DFT results

| compound | space group | functional | remark | alloy formation enthalpy from the C2/m parent compounds Ta2WTe6 and Ta2WS6 [meV atom⁻¹] |
|---|---|---|---|---|
| monoclinic S3Ta2Te3W | Cm | SG4 | doubtful: it includes the strain energy of another functional's geometry | 0.029 |